Computed values

Task: estimate the DFT-r2SCAN result for GaSb (F-43m) with Ge on 1.56% of the Sb sites (2.7×10²⁰ cm⁻³) (periodic array of neutral dopants, at the undoped r2SCAN+rVV10 lattice, site symmetry -43m) (remark: not checked against measurements).
Answer: mean nearest-neighbor distance of Ge 2.454 Å, displacement of Ge from the lattice site 0.00 Å and mean nearest-neighbor distance of the replaced atom in the undoped host 2.643 Å